1. Rh$_{2}$MgSrGe$_{2}$ (space group P4mm, no. 99), substitutional gallium impurity at the germanium site (Ga$_{\mathrm{Ge}}$) (site 1 of 2), 1 out of 8: HSEsol density of states within about 0.4 eV of the Fermi energy 0.307 states/eV per atom
2. Sn$_{2}$BaTe$_{3}$(110) slab (space group Pmc2$_{1}$, no. 26), film thickness 8.2 Å: LDA CBM depth below vacuum 3.36 eV
3. PtAg3 (space group R-3m): mBEEF density of states within about 0.2 eV of the Fermi energy 0.326 states/eV per atom, ⟨v$_{F}$⟩ 9.997 10⁵ m/s
4. Sn$_{4}$CoFe$_{3}$La$_{4}$N$_{4}$ (space group I$\bar{4}$2m, no. 121): SOGGA density of states within about 0.4 eV of the Fermi energy 0.577 states/eV per atom, spin polarization around the Fermi energy -36.38 %, maximum atom-resolved spin moment 2.171 Bohr magnetons
5. InGa2B2Sb5 (space group R3m), (11-20) surface, 4.1 Å film: LDA valence band maximum below the vacuum level 5.16 eV
6. Al$_{4}$Ga$_{4}$N$_{7}$P (space group Pm, no. 6), substitutional germanium impurity at the aluminum site (Ge$_{\mathrm{Al}}$) (site 1 of 4), 1 out of 8: r²SCAN substitution energy E$_{sub}$ 3.65 eV
7. CrKCs$_{2}$Br$_{6}$ (space group Fm$\bar{3}$m, no. 225): PBEsol conduction-band effective mass 0.85 m0
8. Al$_{3}$Cu$_{2}$CoZrHf$_{2}$(110) slab (space group Amm2, no. 38), film thickness 7.5 Å: HSE06 calculated E$_{gap}$ 0.00 eV
9. Al$_{3}$WHf$_{2}$ (space group R$\bar{3}$m, no. 166), substitutional silicon impurity at the aluminum site (Si$_{\mathrm{Al}}$), 1 out of 12: HISS+SOC density of states within about 0.4 eV of the Fermi energy 0.387 states/eV per atom
10. NbRu2Al (space group Fm-3m), Zr substituting for Nb, 1 in 8: r2SCAN+rVV10 density of states within about 0.4 eV of the Fermi energy 0.249 states/eV per atom
11. TlMg$_{2}$(10$\bar{1}$0) slab (space group P$\bar{6}$2m, no. 189), film thickness 21.1 Å: HSE06 density of states within about 0.2 eV of the Fermi energy 0.298 states/eV per atom
12. Ge7Si5C2 (space group R3m), Sn substituting for Ge (site 7 of 7), 1 in 21: GAM (remark: doubtful: it includes the strain energy of another functional's geometry) substitution energy E$_{sub}$ 0.92 eV
13. In$_{3}$AuCo(11$\bar{2}$0) slab (space group P3m1, no. 156), film thickness 4.5 Å: HSE06 calculated E$_{gap}$ 0.00 eV
14. Sn$_{3}$RuSr(100) slab (space group I4mm, no. 107), film thickness 9.6 Å: optB86b-vdW density of states within about 0.2 eV of the Fermi energy 0.716 states/eV per atom
15. Pt$_{7}$Ru$_{5}$ (space group Cm, no. 8), neutral carbon interstitial defect (C$_{\mathrm{i}}$), Pt-rich case, periodic cell with 36 atoms: r2SCAN+SOC (remark: doubtful: it includes the strain energy of another functional's geometry) ΔE$_{f}$ 1.66 eV
16. MoVSe2Te2 (space group P3m1): r²SCAN density of states within about 0.4 eV of the Fermi energy 0.225 states/eV per atom, spin polarization around the Fermi energy 16.83 %, maximum atom-resolved spin moment 1.135 Bohr magnetons